Simulation summary

Within DFT-r2SCAN, Hg3SeTe2 [C222] is found to have a total energy with respect to the I-4m2-ordered phase of -0.006 meV/atom.
Within DFT (LDA), Cd2HgTe3 [C2221] (remark: doubtful: it includes the strain energy of another functional's geometry) is found to have a total energy with respect to the I-4m2-ordered phase of 0.337 meV/atom.
Within PBE0, As2In3P [C222] (remark: doubtful: it includes the strain energy of another functional's geometry) is found to have a total energy with respect to the I-4m2-ordered phase of -0.562 meV/atom.
GeSc2Te4 [Cccm] was studied in DFT-PBEsol, where its total energy with respect to the I-4m2-ordered phase equals 12.90 meV/atom.
SeTe2Zn3 [C222] was studied in AM05 (remark: doubtful: it includes the strain energy of another functional's geometry), where its total energy with respect to the I-4m2-ordered phase equals -0.543 meV/atom.
HfCoNiSi2 [F222] (F222 order) was studied in DFT-PBEsol (remark: doubtful: it includes the strain energy of another functional's geometry), where its total energy with respect to the I-4m2-ordered phase equals -4.758 meV/atom.
Al2BP3 [C2221] (C2 order) was studied in DFT-PBEsol, where its total energy with respect to the I-4m2-ordered phase equals -82.08 meV/atom.
Ga3As2Sb [F222] (Imm2 order) was studied in optB88-vdW (remark: doubtful: it includes the strain energy of another functional's geometry), where its total energy with respect to the I-4m2-ordered phase equals -0.007 meV/atom.